First-principles data

Sc4As2PSe [P4/mmm] | r2SCAN | S-wave velocity of the polycrystalline material: 3.779 km/s | elastic Debye temperature θD: 458.9 K
Sc6HfZrO12 [Pm] | r2SCAN | S-wave velocity of the polycrystalline material: 4.154 km/s | elastic Debye temperature θD: 620.4 K
GaAl3Sb2As2 [Amm2] | LC-ωPBE | S-wave velocity of the polycrystalline material: 3.144 km/s | elastic Debye temperature θD: 356.4 K
Ba2CN2I2 [C2/m] | PBEsol | S-wave velocity of the polycrystalline material: 1.389 km/s | elastic Debye temperature θD: 152.2 K
Sr12Si3GeO4 [Pm] | MACE-MPA-0 (machine-learned potential) | S-wave velocity of the polycrystalline material: 2.833 km/s | elastic Debye temperature θD: 316.4 K
HfZrTi6Ge4 [Amm2] | PET-OMAD-S (machine-learned potential) | S-wave velocity of the polycrystalline material: 2.841 km/s | elastic Debye temperature θD: 370.0 K
Mo4AsP7 [P1] | PET-OMat-S (machine-learned potential) | S-wave velocity of the polycrystalline material: 4.099 km/s | elastic Debye temperature θD: 547.9 K
Ba3NiRu2Ir3Sb2As4 [P1] | PET-OMat-S (machine-learned potential) | S-wave velocity of the polycrystalline material: 1.849 km/s | elastic Debye temperature θD: 216.7 K
AgCuGa2Te3Se [P1] | r2SCAN | S-wave velocity of the polycrystalline material: 1.974 km/s | elastic Debye temperature θD: 217.9 K
SrCa4O5 [C2/m] | PBEsol | S-wave velocity of the polycrystalline material: 4.383 km/s | elastic Debye temperature θD: 596.5 K
Ni4CuRhAl8 [Cmmm] | PET-OMat-S (machine-learned potential) | S-wave velocity of the polycrystalline material: 2.338 km/s | elastic Debye temperature θD: 326.9 K
BaSrZrMnO6 [F-43m] | r2SCAN (remark: not the ground state) | S-wave velocity of the polycrystalline material: 4.259 km/s | elastic Debye temperature θD: 601.5 K
ScCo2Sn [P4/mmm] | HSE06 | S-wave velocity of the polycrystalline material: 3.002 km/s | elastic Debye temperature θD: 393.2 K
Li4Sc3InTe8 [C2/m] | PET-OMAD-S (machine-learned potential) | S-wave velocity of the polycrystalline material: 2.121 km/s | elastic Debye temperature θD: 239.8 K
AlInV2O8 [C2/m] | MACE-MPA-0 (machine-learned potential) | S-wave velocity of the polycrystalline material: 3.541 km/s | elastic Debye temperature θD: 500.1 K
Ti4Au4Al3Tl [P-43m] | PBEsol | S-wave velocity of the polycrystalline material: 2.389 km/s | elastic Debye temperature θD: 298.5 K
Ba2SrCaBi2 [P-4m2] | PBEsol | S-wave velocity of the polycrystalline material: 1.301 km/s | elastic Debye temperature θD: 127.7 K
AgPdAu2Sn16 [P2] | PET-OMAD-S (machine-learned potential) | S-wave velocity of the polycrystalline material: 1.117 km/s | elastic Debye temperature θD: 129.9 K
Hf5ZrC3O2 [P1] | MACE-MPA-0 (machine-learned potential) | S-wave velocity of the polycrystalline material: 2.974 km/s | elastic Debye temperature θD: 416.1 K
Ni2Co5CuAl8 [Amm2] | MACE-MPA-0 (machine-learned potential) | S-wave velocity of the polycrystalline material: 3.811 km/s | elastic Debye temperature θD: 554.8 K
MnRu5Al10 [I4mm] | PET-OMat-S (machine-learned potential) | S-wave velocity of the polycrystalline material: 3.833 km/s | elastic Debye temperature θD: 528.0 K
Ba3ZnHgP4 [Cm] | PBEsol | S-wave velocity of the polycrystalline material: 2.281 km/s | elastic Debye temperature θD: 255.2 K
Al4NPAs2 [Pmm2] | GFN1-xTB (tight binding) | S-wave velocity of the polycrystalline material: 3.113 km/s | elastic Debye temperature θD: 389.8 K
Mn3FeCo10 [Pm] | MEAM (force field) | S-wave velocity of the polycrystalline material: 2.881 km/s | elastic Debye temperature θD: 427.9 K
Ta5WPt2 [P-4m2] | EAM (force field) | S-wave velocity of the polycrystalline material: 1.925 km/s | elastic Debye temperature θD: 247.0 K
HgZn2SSe2 [Cm] | PBEsol | S-wave velocity of the polycrystalline material: 1.971 km/s | elastic Debye temperature θD: 231.0 K
Cd2Zn3S3Se2 [Imm2] | PBEsol | S-wave velocity of the polycrystalline material: 2.211 km/s | elastic Debye temperature θD: 261.4 K
Mg4Co3RhSi2 [Amm2] | MACE-MPA-0 (machine-learned potential) | S-wave velocity of the polycrystalline material: 2.687 km/s | elastic Debye temperature θD: 366.4 K
Cd6Zn3HgSe2Te8 [Pm] | PET-MAD-S 1.6 (machine-learned potential) | S-wave velocity of the polycrystalline material: 1.643 km/s | elastic Debye temperature θD: 173.0 K
Zr3TiW2Si4 [Amm2] | PET-OMAD-S (machine-learned potential) | S-wave velocity of the polycrystalline material: 3.431 km/s | elastic Debye temperature θD: 449.3 K
MgScGaSe4 [P222] | LDA | S-wave velocity of the polycrystalline material: 1.561 km/s | elastic Debye temperature θD: 177.4 K
La2NiPtO6 [P21/c] | PBEsol | S-wave velocity of the polycrystalline material: 2.520 km/s | elastic Debye temperature θD: 367.0 K